Computed values

NbSi5C6 (P3m1) / LDA / DOS within ~0.4 eV of EF 0.173 states/eV per atom
SnSi7 (P-43m), -0.5% biaxial strain in the (001) plane / GW (G₀W₀@PBE) / computed VBM–CBM gap 0.60 eV
CdIn2Se4 (Ama2) / PET-MAD-S 1.6 (machine-learned potential) / energy relative to the I-4 ordering 16.84 meV/atom
KScSn2O6 (P4/mmm) / MACE-MPA-0+D3(BJ) (machine-learned potential) / mean atomic volume 12.9 Å^3/atom
HfZr3S8 (P-4m2) / MACE-MPA-0 (machine-learned potential) / lowest ω_opt(Γ) (< 0 if imaginary) -36.01 1/cm
ZrHfO4 (P-4m2) / LDA / unit-cell edge length a 3.544 angstrom / unit-cell parameter c 5.096 angstrom / density 8.658 g cm⁻³ / mean nearest-neighbour distance 2.062 angstrom
Mg4Hg2SeSTe4 (C2) / r²SCAN / CBM effective mass 0.16 m_0
Ir2Si (P6_3/mmc), under 20 GPa / r²SCAN / computed VBM–CBM gap 0.00 eV
Nb4AsP3 (Cm) / PET-MAD-S 1.6 (machine-learned potential) (remark: without LO-TO splitting) / ω_max(Γ) 376 1/cm
TiWC (P3m1) / r2SCAN+rVV10 (remark: doubtful: it includes the strain energy of another functional's geometry) / ΔHf -0.55 eV per atom
Ba3HfTi2O9 (Cmmm) / r²SCAN / computed Eg (direct) 2.614 eV
InGaAl2N4 (I-4) / LDA / total (electronic + ionic) dielectric constant 9.8
Sr2RuNbO6 (P4/mmm) / MACE-MPA-0 (machine-learned potential) (remark: without LO-TO splitting) / ω_max(Γ) 675 1/cm
Ni4InSi (P-6m2) / PBE / mean atomic volume 12.5 Å^3/atom
MgZn3O4 (P-43m) / PBEsol / CBM effective mass 0.19 m_0
Ga3Al2P4As (Cm), uniaxial [001] strain of +1% / PBEsol / hole effective mass (harmonic mean over directions) 0.253 m_0 / strain energy per atom 0.895 meV/atom / uniaxial normal stress (compression negative) 1.470 GPa
InGa2PSb2 (I-4m2) / r²SCAN / compression modulus 58 GPa
NaAuRe2O8 (I-4), under 6 GPa / r²SCAN / CBM effective mass 0.89 m_0
TaNbP2 (P-6m2) / PET-MAD-S 1.6 (machine-learned potential) / compression modulus 169 GPa
CuAgBr2 (R3m), -3% strain along [0001], no Poisson relaxation / PBEsol / strain energy per atom 5.296 meV/atom / uniaxial normal stress (compression negative) -2.199 GPa
cubic SrF2 (Fm-3m), biaxially strained by -2.25% in the (001) plane / GW (G₀W₀@PBE) / computed VBM–CBM gap 10.30 eV
TiNb7N8 (Cmmm) / PET-OMAD-S (machine-learned potential) / mean atomic volume 10.4 Å^3/atom
W2Mo2S7Te (P3m1) / GFN1-xTB (tight binding) / CBM effective mass 0.89 m_0
HfSn3S2Se6 (P3m1), biaxially strained by +0.8% in the (0001) plane / LDA / hole effective mass (harmonic mean over directions) 0.554 m_0 / strain energy per atom 1.189 meV/atom / average in-plane stress (tensile positive) 1.009 GPa
BN (Fmm2), uniaxial [001] strain of -2% / rev-vdW-DF2 / lowest ω_opt(Γ) (< 0 if imaginary) 739.0 1/cm
K2TaNbO6 (Fm-3m) / PBE / mean atomic volume 13.0 Å^3/atom
YLuO3 (P3m1), +3.6% biaxial strain in the (0001) plane, other dimensions held / HSE06 / computed Eg (direct) 5.334 eV
TiCr3Al2C2 (P3m1) / PBEsol / mean atomic volume 11.4 Å^3/atom
Ag5CuIn2 (Pm) / PET-MAD-S 1.6 (machine-learned potential) / arithmetic mean of the Voigt and Reuss shear moduli 27.19 GPa / Young's modulus (Voigt–Reuss–Hill average) 73.55 GPa
AgSbHf2O6 (R3) / TPSS (remark: doubtful) / hole effective mass (harmonic mean over directions) 2.610 m_0
NaLaTi2O6 (Fm-3m) / PBE / energy difference ΔE with respect to the P4/mmm phase 37.40 meV/atom
W2TiMoSe8 (Pmm2), (010) biaxial strain, ε∥ = +2%, ε⊥ = 0 / PBE / DOS within ~0.4 eV of EF 0.300 states/eV per atom